First-principles data

ordered PdIn0.25Al0.75 (P21, monoclinic) | r2SCAN meta-GGA | net spin moment 0.00 μ_B/atom
Si: the Si(001) surface with 1 Ge, 4 O and 1 H added, and 1 Si removed, structure e1574b | r2SCAN meta-GGA | energy relative to the initial configuration -5.79 eV
NiErC2 (Amm2, orthorhombic), (111) slab | PET-MAD | MLIP transition-state energy for N2 dissociation on MLIP-relaxed structures 1.26 eV | ΔE_ads of undissociated N2 (relaxed and computed with an ML potential) -1.08 eV | E_ads(dissociated N2, adjacent fragments, MLIP//MLIP) 0.10 eV
Ba3In2O5I2 (I4/mmm) | HSE06 hybrid DFT | computed band gap 2.62 eV
Cu3CdZnIn (P63mc) | r2SCAN meta-GGA | V/N 14.8 Å³ per atom
Nb2K2Rb6O9 (P-1, triclinic) | DFT-LDA | net spin moment 0.00 μ_B/atom
Ga2PtIrBa2 (P4mm, tetragonal) | r²SCAN+rVV10 | net spin moment 0.00 μ_B/atom
ordered LiSr0.5Ca0.5N (P21/m, monoclinic) | r2SCAN meta-GGA | V/N 15.3 Å³ per atom
Sc2KF7 (Cmmm, orthorhombic) | r2SCAN meta-GGA | computed minimum direct band gap 6.59 eV
CuPt7NiV (Pm, monoclinic) | r2SCAN meta-GGA | V/N 14.4 Å³ per atom
SbPO4 (C2/c, monoclinic) | HSE06 hybrid DFT | computed band gap 4.21 eV
Ni3Sb2Se2 (P-3m1, trigonal) | r2SCAN meta-GGA | V/N 18.3 Å³ per atom
Mg3TeO6 (R-3, rhombohedral), (10-10) slab | r2SCAN meta-GGA | surface formation energy 1.53 J/m^2
antiperovskite AlSc3N, (310) slab | r2SCAN meta-GGA | surface formation energy 1.85 J/m^2
CaPd2In (Fm-3m) | DFT (PBE) | ΔEf -0.65 eV per atom
YThN2 (R-3m) | r2SCAN meta-GGA | net spin moment 0.00 μ_B/atom
Mo2V2O11 (P-1, triclinic), (1-10) slab | HSE06, with the vacuum from r²SCAN+rVV10 | E_vac − E_VBM (HSE06) 8.89 eV | EA (HSE06) 6.24 eV
Pd2SrBa2 (R-3m, rhombohedral) | r2SCAN meta-GGA | density 4.82 g cm⁻³ | E_coh 3.27 eV per atom | electronic density of states at the Fermi level N(EF) 0.394 per eV per atom
Ga3Mg4B6 (R-3m, rhombohedral), (0001) slab | r2SCAN meta-GGA | surface formation energy 0.79 J/m^2
Ga2CdSe2S2 (C2, monoclinic) | r2SCAN meta-GGA | r2SCAN high-frequency relative permittivity 6.10
Zn ZIF with Cl at position 2 and H at 4 and 5 | PBE-D4 | stiffness under uniform strain 8.35 GPa | optical index n 1.354 | static dielectric constant 2.08
Ba3AlSnF5 (P63mc) | r2SCAN meta-GGA | ΔEf -3.19 eV per atom
HfGeS4 (C2/m, monoclinic) | r²SCAN+rVV10 | V/N 23.2 Å³ per atom
WCs2Br6 (Fm-3m, cubic) | HSE06 hybrid DFT | computed minimum direct band gap 1.35 eV